Computed values

When H_1 on Os(0001) is calculated with r2SCAN+rVV10 (remark: this method missed its lab check on barriers), the adatom migration barrier for hopping in the most favourable direction is 0.119 eV. When the reaction O-H* + BH3 → O-BH2* + H2 (first ligand exchange) on hydroxylated m-HfO₂(1̄11) slab carrying 2.3 terminal OH and 2.3 bridging OH groups per square nanometre (slab area 1.31 nm² per cell) is calculated with HSE06-D3(BJ)//r2SCAN+rVV10 (remark: not checked against measurements), the adsorption energy prior to reaction (negative values indicate binding) is -2.11 eV. We ran r2SCAN meta-GGA on a Ga atom (neighbours O at 1.88, 1.89, 1.91 and 2.34 Å; H at 1.58 Å; nearest metal Zn at 2.75 Å; 1.58 Å from the defect) at interstitial H (charge -1; as H on metal; nearest metals Ga at 1.6 Å, Zn at 1.9 Å, Ga at 3.0 Å, Ga at 3.3 Å and Ga at 3.6 Å) in a-Ga-Zn-O (cation ratio Ga:Zn = 2:1) (remark: not checked against measurements; a learned potential made the glass; usually not the lowest form at this charge; includes a lasting rearrangement of the glass; without the cell's charged background, about 0.2 eV higher per unit of positive charge; with the core hole its sign may differ) and found that its Ga 1s binding energy shift without final-state effects, relative to the Ga average in the defect-free film is 0.18 eV and its initial-state contribution to the Ga 1s binding energy shift, referenced to the same atom with no defect present is 0.09 eV. When Cr on C's site in 4H-SiC in P63mc (4H polytype, quasi-cubic (k) C site, neutral, 2 unpaired electrons, Cr relaxed off the site, like an interstitial beside a vacancy, 1e20 defects/cm³, 300 K, relaxation-time approximation) is calculated with r2SCAN + T-matrix and Boltzmann transport (remark: this method missed its lab check; leaves out scattering by the defect's spin or reorientation), the vibrational frequency below which modes carry 50% of the phonon heat flux is 2.4 THz and the phonon mean-free-path threshold below which 50% of heat conduction occurs is 2200 nm.